Task: estimate the rSCAN result for a Sn substitutional on Sb in ordered AlAs0.5Sb0.5 [R3m, #160] (1 of 7 replaced).
Answer: calculated widest gap near the Fermi level 0.590 eV and calculated gap between filled and empty levels 0.000 eV